First-principles data

At the r²SCAN+rVV10 level, Sn6SiO8 (space group P6_3mc) shows a calculated density of 5.38 g/cm^3, a ΔE vs. competing phases of 56 meV atom⁻¹ and an E_coh per atom of 4.95 eV atom⁻¹.